We ran DD-PBE0 on HSE06 geometries on a Cr_Ga center in zinc-blende GaAs in F-43m (charge -1, spin 2, about Cs symmetry, nucleus: As with 3 Ga at 2.41 to 2.44 Å and 1 Cr at 2.49 Å, 2.49 Å from the atom with the most spin, mean of 2 alike) (remark: the isotropic part lacks core polarization) and found that its isotropic hyperfine coupling to arsenic-75 is -22.1 MHz and its ⁷⁵As anisotropic hyperfine constant b (A∥ = a + 2b) is -4.04 MHz.